DFT results

RPBE gives Nb6 cluster adsorbed on the bare TiN(111) surface with Ti termination (lowest-energy structure found, unreacted with the surface) (remark: the same calculation in r2SCAN+rVV10 missed its lab check; a larger cell may hold a lower, longer shape; the slab's magnetism may be an artefact) a formation energy per atom relative to the bulk metal of 0.56 eV, a mean adsorption energy per atom relative to free atoms (positive = exothermic) of 5.82 eV, an energy required to break up into separate 4- and 2-atom clusters on the surface of 0.74 eV and an energy required to break up into separate 3- and 3-atom clusters on the surface of 1.12 eV.
GGA-PBEsol gives Ni_2/SiO2(101) (α-cristobalite, 2.4 OSiMe3 nm⁻², 2.4 OH nm⁻²) (lowest-energy structure found, unreacted with the surface) (remark: the same calculation in r2SCAN+rVV10 missed its lab check; an atom lies within the surface; rests on an intact structure that is metastable against reacting with the surface) a formation energy per atom relative to the bulk metal of 3.20 eV and a mean adsorption energy per atom relative to free atoms (positive = exothermic) of 2.26 eV.
r²SCAN+rVV10 gives Pd6/Pt(111) (lowest-energy structure found, unreacted with the surface) (remark: this method missed its lab check; the program warned about an electronic state; this method wrongly makes the bulk metal magnetic) a formation energy per atom relative to the bulk metal of 0.40 eV.
r²SCAN+rVV10 predicts that a 3-atom Co cluster on β-Si3N4(0001) with 6.0 Si-H and 6.0 NH per nm² (lowest form found, including any reaction with the surface) (remark: this method missed its lab check; it reacts with the surface, and a lower structure may well be missing; the reference is hcp Co, though this method puts fcc lower) has a formation energy per atom relative to the bulk metal of 1.95 eV.
RPBE gives an adsorbed palladium cluster of 5 atoms on clean ZrN(100) (lowest-energy structure found, unreacted with the surface) (remark: the same calculation in r2SCAN+rVV10 missed its lab check; the program warned about an electronic state; this method wrongly makes the bulk metal magnetic) a formation energy per atom relative to the bulk metal of 0.27 eV.
r²SCAN+rVV10 gives an adsorbed palladium cluster of 6 atoms on clean TaC(100) (lowest-energy structure found, unreacted with the surface) (remark: this method missed its lab check; this method wrongly makes the bulk metal magnetic) a formation energy per atom relative to the bulk metal of 0.27 eV.
r²SCAN+rVV10 gives an adsorbed palladium cluster of 5 atoms on clean RuAl(110) (lowest-energy structure found, unreacted with the surface) (remark: this method missed its lab check; the program warned about an electronic state; the slab's magnetism may be an artefact; this method wrongly makes the bulk metal magnetic) a formation energy per atom relative to the bulk metal of -0.02 eV.
rev-vdW-DF2 gives a 5-atom Co cluster on the bare α-MoO3(010) surface (lowest-energy structure found, unreacted with the surface) (remark: the same calculation in r2SCAN+rVV10 missed its lab check; an atom lies within the surface; the flat form isn't level) a formation energy per atom relative to the bulk metal of 1.12 eV, a mean adsorption energy per atom relative to free atoms (positive = exothermic) of 4.05 eV and an energy required to break up into separate 3- and 2-atom clusters on the surface of 0.17 eV.
r²SCAN+rVV10 gives Au6 adsorbed on single-layer 1T-SnS2 (lowest-energy structure found, unreacted with the surface) (remark: this method missed its lab check) a formation energy per atom relative to the bulk metal of 1.28 eV, a mean adsorption energy per atom relative to free atoms (positive = exothermic) of 2.54 eV, an energy required to break up into separate 4- and 2-atom clusters on the surface of 1.77 eV and an energy required to break up into separate 3- and 3-atom clusters on the surface of 1.06 eV.
rev-vdW-DF2 gives the Co_5 cluster supported on bare rutile TiO2(110) (lowest-energy structure found, unreacted with the surface) (remark: the same calculation in r2SCAN+rVV10 missed its lab check; another search's cluster is lower in this method; depends on the slab's thickness) a formation energy per atom relative to the bulk metal of 1.63 eV and a mean adsorption energy per atom relative to free atoms (positive = exothermic) of 3.54 eV.